Calculated properties

r²SCAN on HSE06 geometries gives the N self-interstitial next to the N self-interstitial in aluminum nitride (AlN) (charge -1, spin 1/2, about C1 symmetry, nucleus: Al with 4 N at 1.80 to 1.86 Å, 2.58 Å from the atom with the most spin) (remark: the isotropic part lacks core polarization) an a$_{iso}$(²⁷Al) of 29.0 MHz and a b(²⁷Al) = (A$_∥$ − A$_{iso}$)/2 of 2.84 MHz.